DFT results

| Compound | Functional | Result |
|---|---|---|
| ZnO$_2$H$_2$(101) (P2$_1$2$_1$2$_1$)/In$_2$O$_3$(100) (Ia$\bar{3}$) interface | r²SCAN+rVV10 | shortest film–substrate distance 1.58 Å |
| PtCoO$_2$(01$\bar{1}$2) (R$\bar{3}$m)/PbZrO$_3$(001) (Pbam) interface | r²SCAN+rVV10 | shortest film–substrate distance 1.98 Å; interfacial dipole 1.26 eV |
| Cmc21 WP2(010) on R-3m B6As(10-11) | r²SCAN+rVV10 | shortest film–substrate distance 1.88 Å; interfacial dipole -0.34 eV |
| Ir(100) (Fm$\bar{3}$m)/LiF(100) (Fm$\bar{3}$m) interface | r²SCAN+rVV10 | shortest film–substrate distance 2.66 Å; interfacial dipole 1.72 eV |
| P63/mmc PtSb(10-10) on P63cm YInO3(11-20) | r²SCAN+rVV10 | shortest film–substrate distance 2.04 Å; interfacial dipole 0.86 eV |
| BaNb$_4$O$_6$(001) (P4/mmm)/RuTe$_2$(100) (Pa$\bar{3}$) interface | r²SCAN+rVV10 | shortest film–substrate distance 3.51 Å; interfacial dipole -3.66 eV |
| NiAl(110) (Pm$\bar{3}$m)/HgCdTe$_2$(100) (P$\bar{4}$m2) [zincblende (110)] interface | r²SCAN+rVV10 | shortest film–substrate distance 2.47 Å; interfacial dipole 0.59 eV |
| TaS$_2$(0001) (P6$_3$/mmc)/InGaZnO$_4$(11$\bar{2}$0) (R3m) interface | r²SCAN+rVV10 | shortest film–substrate distance 2.80 Å; interfacial dipole -0.02 eV |
| HfSi$_2$(021) (Cmcm)/InVO$_4$(112) (Cmcm) interface | r²SCAN+rVV10 | shortest film–substrate distance 1.67 Å; interfacial dipole -0.79 eV |
| Mo$_2$N(001) (I4$_1$/amd)/SrTiN$_2$(001) (P4/nmm) interface | r²SCAN+rVV10 | shortest film–substrate distance 2.28 Å; interfacial dipole 2.31 eV |
| Fe$_3$C(010) (Pnma)/GeO$_2$(101) (P4$_2$/mnm) interface | r²SCAN+rVV10 | shortest film–substrate distance 1.87 Å; interfacial dipole -0.97 eV |
| ZrB$_{12}$(110) (Fm$\bar{3}$m)/InAs(110) (F$\bar{4}$3m) interface | r²SCAN+rVV10 | shortest film–substrate distance 2.04 Å; interfacial dipole 0.76 eV |
| RuO$_2$(110) (P4$_2$/mnm)/HgCdTe$_2$(001) (P$\bar{4}$m2) [zincblende (100)] interface | r²SCAN+rVV10 | shortest film–substrate distance 1.99 Å; interfacial dipole 1.42 eV |
| HfB$_2$(0001) (P6/mmm)/SrMg$_2$Bi$_2$(0001) (P$\bar{3}$m1) interface | r²SCAN+rVV10 | shortest film–substrate distance 2.98 Å; interfacial dipole 2.11 eV |
| NbRh$_3$(100) (Pm$\bar{3}$m)/Cu$_2$ZnSnS$_4$(100) (I$\bar{4}$) interface | r²SCAN+rVV10 | shortest film–substrate distance 2.26 Å; interfacial dipole -0.25 eV |
| Pt$_3$Si(110) (C2/m)/Si$_2$N$_2$O(110) (Cmc2$_1$) interface | r²SCAN+rVV10 | shortest film–substrate distance 1.73 Å; interfacial dipole -0.24 eV |